First-principles data

We ran r2SCAN+U+rVV10 on C$_{10}$H$_{26}$Cu$_3$N$_4$O$_{20}$ (P-1) and found that its θ$_{CW}$ is -11 K.

We ran r2SCAN+rVV10 on La$_4$Pd$_3$Bi$_8$ (P-4m2) and found that its real dielectric function ε$_1$(633 nm) is 0.32 and its imaginary part of the relative permittivity at 633 nm is 9.7.

We ran r2SCAN+U on CaNiSi2O6 (C2/c) and found that its elastic stiffness constant C$_{46}$ is 1.1 GPa.

When Sr(SH)Cl (C2/m) is calculated with r2SCAN + spin-orbit coupling, the r2SCAN gap with SOC is 4.42 eV.